Calculated properties

1. YRh4Ga2Al [R-3m], neutral Rh-on-Ga antisite, 32-atom cell, from the pure elements: r2SCAN+SOC (remark: doubtful: it includes the strain energy of another functional's geometry) formation energy 1.71 eV
2. MnPbTeO6 [P312]: r2SCAN+rVV10 (remark: not the ground state) magnetic moment per atom 0.33 μ_B/atom
3. KAsSe2 [Cc], I substituting for Se (site 2 of 4), 1 in 16: mBEEF total magnetic moment per cell 1.004 Bohr magnetons, largest on-site spin moment 0.245 Bohr magnetons
4. monoclinic Ca8Mg2Rh [C2/m, #12], (001) slab, 6.7-Å-thick slab: r2SCAN+SOC (remark: doubtful: it includes the strain energy of another functional's geometry) surface energy 0.53 J m-2
5. monoclinic SnGe3STeSe2 [Pm, #6]: PBEsol (remark: doubtful: the cell and its end members may not have kept one structure) excess enthalpy over a mechanical mixture of Pm SnGe3STe3 and Pm SnGe3SSe3 -6.201 meV per atom
6. RbLiCd3O4 [Cm]: PBEsol lattice parameter a 11.92 Å, b lattice parameter 3.666 Å, cell parameter along the c axis 8.631 Å, D_calc 5.956 g/cm³, average nearest-neighbor distance 2.164 Å, conventional-cell β 133.1 degrees
7. Y3ScIn4, (110) slab, ~10 Å thick, outermost In replaced by Ga: PBEsol work function φ 3.49 eV
8. monoclinic YHf2Zr3N6 [C2/m, #12], (100) slab, 20.6-Å-thick slab: r2SCAN+D3(BJ) DOS near E_F (about ±0.2 eV) 0.295 states/eV per atom
9. orthorhombic LaHfAu2Ga2 [Amm2, #38], neutral Ga-site vacancy (V_Ga), supercell of 24 atoms: PBEsol (remark: doubtful: the average over energy may be far from the value at the Fermi level itself, and can even change the other way) DOS near E_F (about ±0.4 eV) 0.676 states/eV per atom
10. rhombohedral Y4Pd12PS15 [R32, #155]: OFR2 DOS near E_F (about ±0.4 eV) 0.270 states/eV per atom
11. orthorhombic NiTi [Pnma, #62], (010) slab, 8.1-Å-thick slab: PBEsol surface energy 2.42 J m-2
12. monoclinic Y3CoTe [P21/m, #11], (010) slab, 3.9-Å-thick slab: HISS+SOC computed bandgap energy 0.00 eV
13. tetragonal Pd4Ag5 [I4/mmm, #139], (001) slab, 4.0-Å-thick slab: HSE06 computed bandgap energy 0.00 eV
14. orthorhombic MgCu2O4 [Imma, #74]: LDA DOS near E_F (about ±0.4 eV) 0.760 states/eV per atom, largest on-site spin moment 0.001 Bohr magnetons
15. monoclinic Ga2S3 [Cc]: r2SCAN computed largest eigenvalue gap in the neighborhood of the Fermi level 2.331 eV, computed energy gap between occupied and unoccupied states 2.331 eV [experiment: band gap 3.2 eV]
16. monoclinic Na2MgIrO4 [P2/m, #10]: SevenNet-l3i5 (machine-learned potential) isotropic shear modulus μ (Hill approximation) 52.42 GPa, VRH Young's modulus 134.3 GPa, Poisson's ratio (Voigt–Reuss–Hill average) 0.281